| Crystal | Symmetry | Case | Theory | Remark | Result |
|---|---|---|---|---|---|
| DyOF (dysprosium oxide fluoride) | #166 | V_{O} defect | r2SCAN with HSE06 band edges | further charges may be stable; 4f levels left out | transition level above valence band (+2/+1) 4.22 eV; transition level below conduction band (+2/+1) 2.44 eV; transition level above valence band (+1/0) 4.72 eV; transition level below conduction band (+1/0) 1.95 eV; transition level above valence band (0/-1) 5.92 eV; transition level below conduction band (0/-1) 0.74 eV |
| monoclinic HfO2 | P21/c | Lu on Hf's site next to a vacancy of O | DFT-HSE06 | - | transition level above valence band (+1/0) 3.90 eV; transition level below conduction band (+1/0) 1.78 eV; transition level above valence band (0/-1) 4.51 eV; transition level below conduction band (0/-1) 1.17 eV; transition level above valence band (-1/-2) 5.59 eV; transition level below conduction band (-1/-2) 0.09 eV |
| Cu2MgGeTe4 | #121 | Li_{Mg} defect | DFT-HSE06 | - | transition level above valence band (0/-1) 0.05 eV; transition level below conduction band (0/-1) 0.83 eV |
| zinc-blende gallium(III) arsenide | - | Na_{Ga} defect | r2SCAN with HSE06 band edges | further charges may be stable | transition level above valence band (0/-1) 0.32 eV; transition level below conduction band (0/-1) 1.03 eV; transition level above valence band (-1/-2) 0.68 eV; transition level below conduction band (-1/-2) 0.67 eV |
| AgScSe2 | #164 | Ag_{i} defect | DFT-HSE06 | - | transition level above valence band (+1/0) 1.50 eV; transition level below conduction band (+1/0) 0.02 eV |
| InSbS | C2/m | S vacancy | DFT-HSE06 | further charges may be stable | transition level above valence band (0/-2) 1.25 eV; transition level below conduction band (0/-2) 0.16 eV |
| B1 magnesia | - | H_{i}–V_{O} complex | DFT-HSE06 | the atom fills the vacancy; at or just beyond a band edge in HSE06 | transition level above valence band (+1/-1) 6.53 eV; transition level below conduction band (+1/-1) 0.01 eV |
| HgCdS2 | Pmn21 | Cd vacancy | DFT-HSE06 | further charges may be stable | transition level above valence band (+4/+2) 0.17 eV; transition level below conduction band (+4/+2) 1.07 eV; transition level above valence band (+2/0) 0.68 eV; transition level below conduction band (+2/0) 0.56 eV; transition level above valence band (0/-2) 0.90 eV; transition level below conduction band (0/-2) 0.34 eV |
| beta-gallia | - | Zn_{Ga}–N_{O} complex | PBE0 | N_O–Zn_Ga(+6) is lower with its parts further apart; N_O–Zn_Ga(+6) may not be converged; the host may rearrange around N_O–Zn_Ga(+4) | transition level above valence band (+6/+4) 0.75 eV |
| SrAgP | #194 | P_{i} defect | r2SCAN with HSE06 band edges | further charges may be stable | transition level above valence band (0/-1) 0.01 eV; transition level below conduction band (0/-1) 0.88 eV |
| Ag2GaAlSe4 | #82 | F_{Se} defect | DFT-HSE06 | - | transition level above valence band (+1/-1) 1.33 eV; transition level below conduction band (+1/-1) 0.55 eV |
| Au3ScO6 | #2 | H_{i} defect | DFT-HSE06 | further charges may be stable | transition level above valence band (+1/0) 1.77 eV; transition level below conduction band (+1/0) 0.77 eV |
| cubic scandium(III) oxide | - | Si_{Sc}–Si_{Sc} complex | DFT-HSE06 | - | transition level above valence band (+3/+2) 0.62 eV; transition level below conduction band (+3/+2) 5.07 eV; transition level above valence band (+2/0) 4.90 eV; transition level below conduction band (+2/0) 0.79 eV; transition level above valence band (0/-2) 5.10 eV; transition level below conduction band (0/-2) 0.60 eV |
| bixbyite yttrium(III) oxide | - | V_{O}–Hf_{Y} complex | DFT-r2SCAN | at or just beyond a band edge in HSE06 | transition level above valence band (-2/-3) 5.31 eV |
| Ga7AlSb8 | #216 | Sb_{Ga} defect, crystallographic site 4a located at 0, 0, 0 | r2SCAN+rVV10 with HSE06 band edges | further charges may be stable | transition level above valence band (+2/+1) 0.29 eV; transition level below conduction band (+2/+1) 0.64 eV; transition level above valence band (+1/0) 0.66 eV; transition level below conduction band (+1/0) 0.26 eV |
| rutile SnO2 | P42/mnm | interstitial Sn | DFT-HSE06 | further charges may be stable | transition level above valence band (+1/0) 2.82 eV; transition level below conduction band (+1/0) 0.03 eV |
| ZnAu2F8 | #14 | Zn_{Au} defect | r2SCAN with HSE06 band edges | further charges may be stable | transition level above valence band (0/-1) 2.29 eV; transition level below conduction band (0/-1) 1.63 eV |
| Hg2PBrCl | C2/m | interstitial H | DFT-HSE06 | - | transition level above valence band (+1/-1) 1.90 eV; transition level below conduction band (+1/-1) 0.23 eV |
| LaZnPO | #129 | La_{Zn} defect | r2SCAN with HSE06 band edges | further charges may be stable | transition level above valence band (+1/0) 1.43 eV; transition level below conduction band (+1/0) 0.01 eV |
| monoclinic zirconium oxide | #14 | F_{i}–C_{O} complex | DFT-r2SCAN | C_O–F_i(-1) can rearrange into a lower defect; the host may rearrange around C_O–F_i(-1); C_O–F_i can rearrange into a lower defect | transition level above valence band (-1/-3) 2.90 eV |
| Mg3WO6 | #148 | Al_{Mg} defect | DFT-HSE06 | - | transition level above valence band (+1/0) 3.74 eV; transition level below conduction band (+1/0) 1.07 eV |
| Bi2Se3 (bismuth triselenide) | #12 | Sn_{Bi} defect, site multiplicity 4, Wyckoff letter i, coordinates 0.02, 0, 0.29 | r2SCAN+rVV10 with HSE06 band edges | further charges may be stable | transition level above valence band (+1/-1) 0.54 eV; transition level below conduction band (+1/-1) 0.30 eV |
| 2H-molybdenum(IV) sulfide | #194 | V_{S}–Ti_{Mo} complex | DFT-HSE06 | - | transition level above valence band (0/-1) 0.19 eV; transition level below conduction band (0/-1) 1.24 eV; transition level above valence band (-1/-2) 0.73 eV; transition level below conduction band (-1/-2) 0.71 eV |
| IrPTe | #61 | Se_{P} defect | r2SCAN with HSE06 band edges | further charges may be stable | transition level above valence band (+1/0) 1.50 eV; transition level below conduction band (+1/0) 0.03 eV |